Calculated properties

HSE06 gives substitutional vanadium on the silicon site in 3C-CSi (F-43m) (lowest-energy structure taken separately for each charge) (remark: not checked against measurements) an elastic dipole P at charge +1, Fermi level at the valence band maximum, with P<sub>ij</sub> = P δ<sub>ij</sub> (positive for expansion of the host) of 2.5 eV. DD-r2SCAN predicts that substitutional tellurium on the arsenic site in AsGa (lowest-energy structure taken separately for each charge) has an elastic dipole P at charge +1, Fermi level at the valence band maximum, with P<sub>ij</sub> = P δ<sub>ij</sub> (positive for expansion of the host) of 6.4 eV. r2SCAN predicts that substitutional lead on the zinc site in SeZn (lowest-energy structure taken separately for each charge) (remark: not checked against measurements) has a triply degenerate eigenvalue of the elastic dipole tensor (q = 0, > 0 for dilatation of the crystal) of 10.8 eV. DD-r2SCAN gives Hf on Ga's site in zinc-blende GaP (F-43m) (in its lowest form at each charge) (remark: not checked against measurements) an elastic dipole P at charge -1, Fermi level at the valence band maximum, with P<sub>ij</sub> = P δ<sub>ij</sub> (positive for expansion of the host) of 6.2 eV. HSE06 predicts that In on Cd's site in zinc-blende CdTe (F-43m) (in its lowest form at each charge) (remark: not checked against measurements) has an elastic dipole P at charge +1, Fermi level at the valence band maximum, with P<sub>ij</sub> = P δ<sub>ij</sub> (positive for expansion of the host) of 1.6 eV. HSE06 predicts that substitutional tin on the zinc site in TeZn (lowest-energy structure taken separately for each charge) (remark: not checked against measurements) has an elastic dipole P at charge +1, Fermi level at the valence band maximum, with P<sub>ij</sub> = P δ<sub>ij</sub> (positive for expansion of the host) of 7.6 eV.